Computed values

harmonic transition-state theory on optB88-vdW//rev-vdW-DF2 predicts that the reaction Ni(PF3)4* → Ni(PF3)3* + PF3* on Ni/Si-terminated NiSi(111) precovered with 3.9 CH3 per nm² (1.54 nm² cell) (remark: the same calculation in rev-vdW-DF2 missed its lab check on clean surfaces' barriers; the barrier may be too high, as the path starts above the reactants' lowest state; may be too fast, as any rise to the separated fragments isn't counted) has a log10 of the forward rate constant in s⁻¹ at 200 °C of -1.9, a log10 of the forward rate constant in s⁻¹ at 300 °C of 0.4, a log10 of the forward rate constant in s⁻¹ at 400 °C of 2.1 and a log10 of the reactive sticking coefficient at 300 °C, neglecting site blocking by the layer of -10.7.
r2SCAN+rVV10 gives an Au interstitial defect in wurtzite cadmium(II) selenide (P6$_3$mc) a Bader charge of the Au atom in charge state +1 of -0.08 e.
r2SCAN+rVV10 on rev-vdW-DF2 geometries predicts that an ordered monolayer of the phosphonic acid C4H11O3P (R-PO(OH)2 → RPO3H* + H*, R = butyl, H* on a surface anion) on bare RuO2(110) (remark: this kind of calculation missed its lab check; r2SCAN+rVV10's magnetism here may be an artefact; at one density or more, not every molecule is bonded to the surface; at one density or more, a proton has passed between the heads, so the equation gives their average form; at one density or more, without spin, though the layer may be magnetic) has a surface coverage that minimizes the energy per molecule (out of 2.55, 3.4 and 5.1) of 2.55 molecules/nm².
PBEsol ΔSCF on r2SCAN+rVV10 geometries gives a C atom (bonded to 2 H, C and Al; C-C 1.54 Å, C-Al 2.00 Å) of intact adsorbed AlEt3 on bare monoclinic-phase ZrO$_2$ ($\bar{1}$11) substrate (surface coverage 0.75 nm⁻²) (remark: not checked against measurements) a C 1s binding energy shift relative to C bonded to 2 H, C and Al in gas-phase triethylaluminum of -0.95 eV.